[TM] Sc-Mn-Pt compound ScMnPt₂ (I4/mmm, #139), (1 0 0)-oriented surface, 4.1 Å thick: DOS near EF (about ±0.2 eV) = 0.543 states/eV per atom, spin polarisation of the electronic states near the Fermi level = -17.56 %, maximum site-projected spin moment = 4.161 Bohr magnetons
[DFT (PBEsol)] La-Ir-Al compound LaIrAl₃, (100) film, approx. thickness 9 Å, Ge instead of the outermost Al (remark: doubtful): DOS near EF (about ±0.2 eV) = 0.652 states/eV per atom
[BEEF-vdW] Fe-Pt-Ni compound Fe₂Pt₂Ni₅, (100) film, thickness t ≈ 12 Å (ordered-cell indices): DOS near EF (about ±0.2 eV) = 1.097 states/eV per atom, spin polarisation of the electronic states near the Fermi level = -71.42 %, maximum site-projected spin moment = 2.794 Bohr magnetons
[DFT (r2SCAN)] V-Ru compound V₃Ru (Cmcm, #63), (0 0 1)-oriented surface, 6.3 Å thick: DOS near EF (about ±0.2 eV) = 1.230 states/eV per atom